Simulation summary

PBEsol predicts that the orthorhombic TiTaCo$_2$Si$_2$ (100) surface [Pmn2$_1$] (3.6 Å film) has an E$_{vac}$ − E$_F$ of 4.5 eV.